Calculated properties

AuCeCsTe3 in #63
functional: r²SCAN+rVV10
Au NQCC (absolute value): 68.9 MHz
highest Au NQR frequency: 34.6 MHz

Au2Pd2Zn3 in #12
functional: DFT (r2SCAN)
Au NQCC (absolute value): 278 MHz
highest Au NQR frequency: 139 MHz

BaHg4 in #139
functional: DFT (r2SCAN)
Hg NQCC (absolute value): 128 MHz
highest Hg NQR frequency: 68.0 MHz

IrO6RuSr2 in #148
functional: DFT (r2SCAN)
Ru NQCC (absolute value): 5.61 MHz
highest Ru NQR frequency: 1.68 MHz
iridium electric field gradient (V_zz): 0.54 ×10²¹ V/m²
asymmetry parameter of the electric field gradient at Ir: 0.00
Ir NQCC (absolute value): 10.7 MHz
highest Ir NQR frequency: 5.33 MHz

IrPtTiZn in #119
functional: DFT (r2SCAN)
Ir NQCC (absolute value): 211 MHz
highest Ir NQR frequency: 105 MHz
platinum electric field gradient (V_zz): 14.2 ×10²¹ V/m²
asymmetry parameter of the electric field gradient at Pt: 0.00

Sc2CoAuGa4 in Amm2
functional: DFT (r2SCAN)
Au NQCC (absolute value): 209 MHz
highest Au NQR frequency: 108 MHz

AuCsSe4 in #63
functional: r²SCAN+rVV10
Au NQCC (absolute value): 505 MHz
highest Au NQR frequency: 252 MHz

F6Na2Os in #162
functional: DFT (r2SCAN)
Os NQCC (absolute value): 957 MHz
highest Os NQR frequency: 479 MHz

Ba2LiN4Os in #11
functional: DFT (r2SCAN)
Os NQCC (absolute value): 87.6 MHz
highest Os NQR frequency: 44.0 MHz

Cs2PdHg2H4 in I4/mmm
functional: DFT (r2SCAN)
Hg NQCC (absolute value): 419 MHz
highest Hg NQR frequency: 210 MHz

SrAuSn in P-6m2
functional: DFT (r2SCAN)
Au NQCC (absolute value): 605 MHz
highest Au NQR frequency: 302 MHz

Al3Hf3IrSi2 in #189
functional: DFT (r2SCAN)
Ir NQCC (absolute value): 54.4 MHz
highest Ir NQR frequency: 27.2 MHz

GeLaNb in #139
functional: DFT (r2SCAN)
Nb NQCC (absolute value): 28.0 MHz
highest Nb NQR frequency: 4.39 MHz

Br6HgNaSc in #163
functional: r²SCAN+rVV10
Hg NQCC (absolute value): 15.2 MHz
highest Hg NQR frequency: 7.59 MHz

CaAuIn3 in P21/m
functional: DFT (r2SCAN)
Au NQCC (absolute value): 170 MHz
highest Au NQR frequency: 92.8 MHz

AuLaS2 in #57
functional: DFT (r2SCAN)
Au NQCC (absolute value): 554 MHz
highest Au NQR frequency: 304 MHz